PBEsol gives BaSrH3Cl (space group C2/m) a lowest zone-centre optic mode frequency (negative when imaginary) of 66.90 1/cm, an average ε_∞ of 4.430 and a polarization-averaged long-wavelength refractive index of 2.105.
PBEsol gives rhombohedral Hf₂RhZr₃ (space group R3̄m, #166) a lowest zone-centre optic mode frequency (negative when imaginary) of 42.90 1/cm, a phonon-induced electrical resistivity parallel to the basal plane at 300 K of 89.50 uOhm cm, a c-axis ρ_e-ph at 300 K of 51.58 uOhm cm, an electron-phonon coupling strength λ of 0.759 and an electronic mean free path at T = 300 K of 2.102 nm.
PBEsol predicts that orthorhombic Si₂TaTi (space group Pmn2₁, #31) has a lowest zone-centre optic mode frequency (negative when imaginary) of 119.8 1/cm, an electron-phonon coupling strength λ of 0.410 and an electronic mean free path at T = 300 K of 5.583 nm.
PBEsol gives orthorhombic AlTiW (space group Fmm2, #42) a lowest zone-centre optic mode frequency (negative when imaginary) of 62.61 1/cm, an electron-phonon coupling strength λ of 0.423 and an electronic mean free path at T = 300 K of 2.784 nm.
PET-MAD-S 1.6 (machine-learned potential) predicts that NaAlTe2 (space group I-42d) has a lowest zone-centre optic mode frequency (negative when imaginary) of 38.64 1/cm.
PBEsol gives cubic CoGaMn₂ (space group F4̄3m, #216) (remark: doubtful) a lowest zone-centre optic mode frequency (negative when imaginary) of 224.1 1/cm.
r²SCAN predicts that monoclinic CdCu₂GeSe₃Te (space group Cm, #8) has a lowest zone-centre optic mode frequency (negative when imaginary) of 46.09 1/cm.
PBEsol gives cubic AgCuInSc (space group F4̄3m, #216) (+1% biaxial strain in the (001) plane) a lowest zone-centre optic mode frequency (negative when imaginary) of 102.8 1/cm.
BLYP+D3(BJ) predicts that CClF3 (space group Cmc21) (at 2 GPa) has a lowest zone-centre optic mode frequency (negative when imaginary) of 35.53 1/cm.
HSE06 gives rhombohedral AcF₆Ga (space group R3̄m, #166) a lowest zone-centre optic mode frequency (negative when imaginary) of -35.34 1/cm.
r²SCAN predicts that tetragonal AlCdIr₂ (space group P4/mmm, #123) has a lowest zone-centre optic mode frequency (negative when imaginary) of 99.20 1/cm.
PBEsol predicts that orthorhombic K₂PtSe₂ (space group Cmc2₁, #36) (on the lattice of K2PtS2) has a lowest zone-centre optic mode frequency (negative when imaginary) of 21.02 1/cm, an average ε_∞ of 6.238 and a polarization-averaged long-wavelength refractive index of 2.498.
HSE06 predicts that CaHg2Cd2S5 (space group Imm2) has a lowest zone-centre optic mode frequency (negative when imaginary) of 25.97 1/cm.
HISS gives TlScF6 (space group R-3) a lowest zone-centre optic mode frequency (negative when imaginary) of 29.89 1/cm.
PBEsol predicts that SnGe3 (space group P-4m2) (remark: metallic, and in good metals electrons carry most of the heat; the lattice part leaves out scattering by electrons, so may be too high) has a lowest zone-centre optic mode frequency (negative when imaginary) of 57.07 1/cm, an isotropic average of the lattice thermal conductivity tensor at 300 K of 23.83 W/(m K), a κ_L perpendicular to c at 300 K of 23.82 W/(m K), a c-axis component of the lattice thermal conductivity tensor at 300 K of 23.85 W/(m K) and a κ_l,avg (300 K, no isotope scattering) of 25.77 W/(m K).
GFN1-xTB (tight binding) predicts that Be3ZnSeTe3 (space group Pm) has a lowest zone-centre optic mode frequency (negative when imaginary) of 63.28 1/cm.